Computed values

## B3 beryllium selenide
r2SCAN results
max. principal κ_L (300 K, BTE, r2SCAN): 99.84 W/(m K)
r2SCAN isotope effect P = (κ_pure − κ_nat)/κ_nat on the lattice thermal conductivity at room temperature: 138.74 %

## ZnSiAsP (Cc, no. 9), temperature: 300
r2SCAN results
max. principal κ_L (300 K, BTE, r2SCAN): 24.55 W/(m K)
isotropic average of the lattice thermal conductivity tensor at room temperature without isotopic disorder (phonon Boltzmann equation, r2SCAN meta-GGA): 23.90 W/(m K)
four-phonon contribution to the total scattering rate of heat-carrying phonons at room temperature (BTE, r2SCAN): 6.2 %
Λ at κ_cum/κ_L = 0.5 (r2SCAN phonon BTE, 300 K): 429.6 nm
aa component of the lattice thermal conductivity tensor at room temperature (BTE with r2SCAN force constants): 23.51 W/(m K)
lattice contribution to the thermal conductivity along b at room temperature (Boltzmann transport, r2SCAN meta-GGA): 21.72 W/(m K)

## ZnGeAsP (I2_12_12_1, no. 24)
r2SCAN+rVV10 results
max. principal κ_L (300 K, BTE, r2SCAN): 24.43 W/(m K)

## Mg4ZnSe5 (P21), temperature: 300
r2SCAN results
max. principal κ_L (300 K, BTE, r2SCAN): 13.34 W/(m K)
isotropic average of the lattice thermal conductivity tensor at room temperature without isotopic disorder (phonon Boltzmann equation, r2SCAN meta-GGA): 13.02 W/(m K)
four-phonon contribution to the total scattering rate of heat-carrying phonons at room temperature (BTE, r2SCAN): 14.6 %
Λ at κ_cum/κ_L = 0.5 (r2SCAN phonon BTE, 300 K): 135.7 nm
aa component of the lattice thermal conductivity tensor at room temperature (BTE with r2SCAN force constants): 12.11 W/(m K)
lattice contribution to the thermal conductivity along b at room temperature (Boltzmann transport, r2SCAN meta-GGA): 13.34 W/(m K)

## AlGeO3 (P-31m, no. 162)
r2SCAN results
max. principal κ_L (300 K, BTE, r2SCAN): 50.64 W/(m K)

## low-barium disilicate
r2SCAN results
max. principal κ_L (300 K, BTE, r2SCAN): 2.95 W/(m K)

## Pr2CF2 (P-3m1, no. 164)
r2SCAN+rVV10 results
max. principal κ_L (300 K, BTE, r2SCAN): 5.93 W/(m K)
increase in lattice thermal conductivity on isotopic purification at room temperature (dispersion-corrected r2SCAN): 0.04 %

## Ag2NiF6 (P2_1/c, no. 14), temperature: 300
r2SCAN results
remark: without scattering by electrons or spins
max. principal κ_L (300 K, BTE, r2SCAN): 2.30 W/(m K)
isotropic average of the lattice thermal conductivity tensor at room temperature without isotopic disorder (phonon Boltzmann equation, r2SCAN meta-GGA): 1.91 W/(m K)
aa component of the lattice thermal conductivity tensor at room temperature (BTE with r2SCAN force constants): 2.00 W/(m K)
lattice contribution to the thermal conductivity along b at room temperature (Boltzmann transport, r2SCAN meta-GGA): 2.02 W/(m K)
c-axis phonon thermal conductivity κ_ph at room temperature (Boltzmann transport equation, r²SCAN meta-GGA): 1.67 W/(m K)

## LaGaOSe2 (Pca2_1, no. 29)
r2SCAN results
max. principal κ_L (300 K, BTE, r2SCAN): 5.24 W/(m K)

## La4O4Se3 (Amm2)
r2SCAN results
max. principal κ_L (300 K, BTE, r2SCAN): 5.78 W/(m K)

## CsPO3 (P21/c)
r2SCAN+rVV10 results
max. principal κ_L (300 K, BTE, r2SCAN): 3.56 W/(m K)

## gahnite (zinc aluminate)
r2SCAN results
max. principal κ_L (300 K, BTE, r2SCAN): 29.18 W/(m K)
r2SCAN isotope effect P = (κ_pure − κ_nat)/κ_nat on the lattice thermal conductivity at room temperature: 2.92 %

## Cu2CdSnTe2Se2 (C2, no. 5), temperature: 300
r2SCAN+rVV10 results
max. principal κ_L (300 K, BTE, r2SCAN): 4.16 W/(m K)
isotropic average of the lattice thermal conductivity tensor at room temperature without isotopic disorder (phonon Boltzmann equation, r2SCAN meta-GGA): 3.91 W/(m K)
four-phonon contribution to the total scattering rate of heat-carrying phonons at room temperature (BTE, r2SCAN): 18.4 %
Λ at κ_cum/κ_L = 0.5 (r2SCAN phonon BTE, 300 K): 105.3 nm
aa component of the lattice thermal conductivity tensor at room temperature (BTE with r2SCAN force constants): 3.68 W/(m K)
lattice contribution to the thermal conductivity along b at room temperature (Boltzmann transport, r2SCAN meta-GGA): 4.03 W/(m K)

## LaLuS3 (Pnma)
r2SCAN results
max. principal κ_L (300 K, BTE, r2SCAN): 2.38 W/(m K)

## Hg2ZnTe3 (Imm2, no. 44), temperature: 300
r2SCAN+rVV10 results
max. principal κ_L (300 K, BTE, r2SCAN): 0.94 W/(m K)
isotropic average of the lattice thermal conductivity tensor at room temperature without isotopic disorder (phonon Boltzmann equation, r2SCAN meta-GGA): 0.80 W/(m K)
four-phonon contribution to the total scattering rate of heat-carrying phonons at room temperature (BTE, r2SCAN): 34.5 %
Λ at κ_cum/κ_L = 0.5 (r2SCAN phonon BTE, 300 K): 22.9 nm
aa component of the lattice thermal conductivity tensor at room temperature (BTE with r2SCAN force constants): 0.94 W/(m K)
lattice contribution to the thermal conductivity along b at room temperature (Boltzmann transport, r2SCAN meta-GGA): 0.67 W/(m K)

## Cu2B2SeS3 (C2, no. 5)
r2SCAN results
max. principal κ_L (300 K, BTE, r2SCAN): 9.74 W/(m K)

## hexagonal YGaO3 (P6_3cm, no. 185)
r2SCAN results
max. principal κ_L (300 K, BTE, r2SCAN): 14.89 W/(m K)
r2SCAN isotope effect P = (κ_pure − κ_nat)/κ_nat on the lattice thermal conductivity at room temperature: 0.2 %

## BaBS3 (P2_1/c, no. 14), temperature: 300
r2SCAN results
max. principal κ_L (300 K, BTE, r2SCAN): 1.08 W/(m K)
isotropic average of the lattice thermal conductivity tensor at room temperature without isotopic disorder (phonon Boltzmann equation, r2SCAN meta-GGA): 0.80 W/(m K)
four-phonon contribution to the total scattering rate of heat-carrying phonons at room temperature (BTE, r2SCAN): 19.0 %
Λ at κ_cum/κ_L = 0.5 (r2SCAN phonon BTE, 300 K): 13.7 nm
aa component of the lattice thermal conductivity tensor at room temperature (BTE with r2SCAN force constants): 0.87 W/(m K)
lattice contribution to the thermal conductivity along b at room temperature (Boltzmann transport, r2SCAN meta-GGA): 0.70 W/(m K)

## Hg2CdTe3 (Imm2), temperature: 300
r2SCAN+rVV10 results
remark: without scattering by electrons
max. principal κ_L (300 K, BTE, r2SCAN): 0.70 W/(m K)
isotropic average of the lattice thermal conductivity tensor at room temperature without isotopic disorder (phonon Boltzmann equation, r2SCAN meta-GGA): 0.67 W/(m K)
aa component of the lattice thermal conductivity tensor at room temperature (BTE with r2SCAN force constants): 0.70 W/(m K)
lattice contribution to the thermal conductivity along b at room temperature (Boltzmann transport, r2SCAN meta-GGA): 0.62 W/(m K)
c-axis phonon thermal conductivity κ_ph at room temperature (Boltzmann transport equation, r²SCAN meta-GGA): 0.68 W/(m K)

## SrMg2N2 (P-3m1, no. 164)
r2SCAN results
max. principal κ_L (300 K, BTE, r2SCAN): 12.08 W/(m K)
proportion of κ_lat remaining with grain-boundary scattering in 50 nm grains at room temperature (r²SCAN meta-GGA): 51.9 %

## BaCu2O2 (I41/amd)
r2SCAN results
max. principal κ_L (300 K, BTE, r2SCAN): 3.14 W/(m K)

## praseodymium indate perovskite
r2SCAN results
max. principal κ_L (300 K, BTE, r2SCAN): 3.95 W/(m K)

## BaGa4O7 (C2/c, no. 15)
r2SCAN results
max. principal κ_L (300 K, BTE, r2SCAN): 6.23 W/(m K)

## CdGa4As4Se (R3m, no. 160), temperature: 300
r2SCAN results
max. principal κ_L (300 K, BTE, r2SCAN): 14.36 W/(m K)
isotropic average of the lattice thermal conductivity tensor at room temperature without isotopic disorder (phonon Boltzmann equation, r2SCAN meta-GGA): 11.84 W/(m K)
four-phonon contribution to the total scattering rate of heat-carrying phonons at room temperature (BTE, r2SCAN): 13.8 %
Λ at κ_cum/κ_L = 0.5 (r2SCAN phonon BTE, 300 K): 56.8 nm
aa component of the lattice thermal conductivity tensor at room temperature (BTE with r2SCAN force constants): 14.36 W/(m K)
lattice contribution to the thermal conductivity along b at room temperature (Boltzmann transport, r2SCAN meta-GGA): 14.36 W/(m K)